First-principles data

atomic Br adsorbed on fluorinated α-Al2O3(0001), with 15.3 bridging F per nm² (coverage 0.73 per nm²) was studied in RPBE-D3//r²SCAN+rVV10 (remark: not checked against measurements), where its adsorption energy (negative if bound) equals -0.15 eV and its adsorption energy (against half a free Br2 molecule) equals 0.97 eV. Within RPBE-D3//r²SCAN+rVV10, CoCp2 adsorbed on α-quartz SiO2(0001) with 9.7 geminal silanols per nm² (coverage 0.70 per nm², intact) (remark: the same calculation in r2SCAN+rVV10 missed its lab check) is found to have an adsorption energy (negative if bound) of -0.41 eV.